DFT results

Crystal, Symmetry, System, Method, Average volume per atom [Å³/atom]
monoclinic Sn2Ge3S2Te3, "Cm, no. 8", -1.6% uniaxial strain parallel to [010], r²SCAN, 27.1
Ge7C, P3m1, -, PBEsol, 20.1
trigonal Ba3Os2MnO9, "P3m1, no. 156", -, PBE+U, 13.8
orthorhombic Mn2Co2N, "Cmmm, no. 65", -, PET-OMat-S (machine-learned potential), 10.2